Computed values

Within r²SCAN on r²SCAN+rVV10 geometries, a surface Ru atom (bonded to 9 Ru, and to C of the adsorbate; level with the adsorbate-free surface's top heavy atom; one of 6 alike) beside reacted InMe3 (split into CH3In (on Ru) and 2 × CH3 (on Ru)) on clean Ru(0001) surface (coverage 0.99 per nm²) (remark: other products may be lower) is found to have a ground-state QTAIM charge of Ru of 0.06 e, a QTAIM charge of Ru in the presence of the core hole, including the hole's charge of -0.22 e and a range (max − min) of Ru 3d5/2 shifts over like atoms in the initial-state approximation of 0.06 eV. Within r²SCAN on r²SCAN+rVV10 geometries, a surface Ru atom (bonded to H, 6 Al and 4 Ru; level with the adsorbate-free surface's top heavy atom; one of 2 alike) beside reacted Ru(EtCp)2 (split into C14H17Ru (on Al and Ru) and H (on Ru)) on clean (110)-oriented RuAl surface (coverage 1.00 per nm²) (remark: other products may be lower) is found to have a ground-state QTAIM charge of Ru of -1.64 e and a QTAIM charge of Ru in the presence of the core hole, including the hole's charge of -1.50 e.